LDA gives a neutral vacant Si site in Ge$_5$Si$_2$C in Cmm2 (supercell size: 32 atoms) a density of states within about 0.4 eV of the Fermi level of 0.260 states/eV per atom. PBEsol gives SrCo$_2$GeP in I4mm a density of states within about 0.4 eV of the Fermi level of 0.641 states/eV per atom. r²SCAN gives a neutral Ni vacancy (site 1 of 2) in RhCo2Ni3Al6 in P4/mmm (48-atom cell) a density of states within about 0.4 eV of the Fermi level of 0.365 states/eV per atom, a spin polarisation near the Fermi level of 10.43 %, a net spin moment of the cell of 6.168 μB and a largest spin moment on one atom of 0.865 μB. MS-B86bl gives a Li atom occupying a Fe lattice site in NaFeH$_3$ in P6$_3$/mmc (substituted fraction x = 1/6) a density of states within about 0.4 eV of the Fermi level of 0.218 states/eV per atom, a spin polarisation near the Fermi level of -99.80 %, a net spin moment of the cell of 9 μB and a largest spin moment on one atom of 3.278 μB. HSE06 predicts that As substituting for N in Hf4TiCN4 in I4/m (1 in 16) has a density of states within about 0.4 eV of the Fermi level of 0.260 states/eV per atom. HSE06 predicts that a Si atom occupying a Ga lattice site in InGaS$_2$ in I4/mcm (substituted fraction x = 1/8) has a density of states within about 0.4 eV of the Fermi level of 0.044 states/eV per atom. HSE06 gives a neutral vacant Cu site (site 3 of 3) in RuCu$_3$Al$_6$ in P3m1 (supercell size: 40 atoms) a density of states within about 0.4 eV of the Fermi level of 0.192 states/eV per atom. LAK predicts that Hf2Zr4CO2 in C2/m has a density of states within about 0.4 eV of the Fermi level of 0.663 states/eV per atom.